Computed values

Li2Cd2In2Te5Se (P1) by PBEsol (remark: doubtful) => low-frequency dielectric constant 10.9
RbNaCuAs (P21/m) by PBEsol (remark: doubtful) => low-frequency dielectric constant 13.3